Computed values

formula & case & theory & remark & lower estimate of log10 of the relative uptake rate, Ru(0001) vs. SiOCH, at T = 150 °C & upper estimate of log10 of the uptake rate on Ru(0001) relative to SiOCH at 150 °C \\
\hline
bare Ru(0001) versus methylated amorphous SiO2 (a model of SiOCH), with 2.8 Si-CH3 and 1.4 OH per nm² & initial uptake of (2,4-dimethylpentadienyl)(ethylcyclopentadienyl)ruthenium after the inhibitor trimethoxy(propyl)silane (100 Pa; a full layer wherever it stays), precursor at 10 Pa & transition-state theory on rev-vdW-DF2//r2SCAN+rVV10 (no better than guessing on published processes) & this method missed its lab check on sticking probabilities; first steps on ideal surfaces, not a film's selectivity; one patch of a glass that a learned potential made; the limits are for a further step that takes 1 s or no time; the slab may have a lower form; this approach missed its lab check on selectivity; uptake on Ru(0001) may be too high; uptake on SiOCH may be too low & -7.8 & -6.4 \\